When the titanium vanadium nitride TiVN2 in R-3m, No. 166 is calculated with r2SCAN+rVV10, the near-Fermi-level density of states (DOS, window half-width ≈ 0.2 eV) is 0.533 states/eV per atom and the mean carrier speed at the Fermi energy is 4.690 10⁵ m/s.